First-principles data

[r²SCAN] Ag5F4Br (space group I4/m): E_f = -1.03 eV/atom